Calculated properties

1. Hf2ZrS6, two-dimensional (2D) nanosheet: DFT-PBE mean in-plane Young's modulus of the sheet 76.07 N/m
2. Sc2InN3 (P21/m, No. 11), neutral V_In, supercell of 24 atoms: DFT-PBEsol calculated widest gap near the Fermi level 1.385 eV, calculated gap between filled and empty levels 0.000 eV